Simulation summary

Compound	System	Functional	Remark	Result
a 5-atom In cluster on Ru(0001), with a quarter layer of O in hcp hollows (2×2)	lowest flat-lying form	r²SCAN+rVV10	the slab's magnetism may be an artefact	shortest In-In distance in the cluster 2.99 angstrom; shortest bond length to surface Ru 2.70 angstrom; Bader net charge on the supported cluster (positive = electron-deficient) 1.86 e; ms of the cluster (Hirshfeld, net) 0.0 Bohr magnetons; adhesion energy relative to the free cluster frozen in its supported geometry (positive = bound) 10.57 eV
a 3-atom In cluster on a free monolayer of MoS2, with one top S in 16 missing	lowest flat-lying form	r²SCAN+rVV10	the flat form isn't level	shortest In-In distance in the cluster 3.05 angstrom; shortest bond length to surface S 2.84 angstrom; Bader net charge on the supported cluster (positive = electron-deficient) 1.18 e; ms of the cluster (Hirshfeld, net) 0.1 Bohr magnetons; adhesion energy relative to the free cluster frozen in its supported geometry (positive = bound) 4.15 eV
In_5 cluster on 1L-WSe2	most stable three-dimensional or standing geometry	r²SCAN+rVV10	-	shortest In-In distance in the cluster 2.84 angstrom; shortest bond length to surface Se 2.97 angstrom; Bader net charge on the supported cluster (positive = electron-deficient) 0.48 e; ms of the cluster (Hirshfeld, net) 0.7 Bohr magnetons; adhesion energy relative to the free cluster frozen in its supported geometry (positive = bound) 1.55 eV
In_3/ZrN(100) (clean surface)	minimum-energy surface-parallel geometry	r²SCAN+rVV10	-	shortest In-In distance in the cluster 3.19 angstrom; shortest bond length to surface N 2.38 angstrom; Bader net charge on the supported cluster (positive = electron-deficient) -0.79 e; ms of the cluster (Hirshfeld, net) 0.0 Bohr magnetons; adhesion energy relative to the free cluster frozen in its supported geometry (positive = bound) 5.71 eV
6-atom In cluster on the bare (001) surface of tetragonal, β-Mo2N-type W2N	most stable three-dimensional or standing geometry	DFT (PBEsol)	the surface is metastable, as it has a lower form	shortest In-In distance in the cluster 2.85 angstrom; shortest bond length to surface N 2.57 angstrom; Bader net charge on the supported cluster (positive = electron-deficient) 0.13 e; ms of the cluster (Hirshfeld, net) 0.0 Bohr magnetons; adhesion energy relative to the free cluster frozen in its supported geometry (positive = bound) 11.72 eV
supported In_5 cluster on bare m-HfO2(-111)	most stable three-dimensional or standing geometry	r²SCAN+rVV10	-	shortest In-In distance in the cluster 2.92 angstrom; shortest bond length to surface O 2.28 angstrom; Bader net charge on the supported cluster (positive = electron-deficient) 0.64 e; ms of the cluster (Hirshfeld, net) 0.6 Bohr magnetons; adhesion energy relative to the free cluster frozen in its supported geometry (positive = bound) 3.66 eV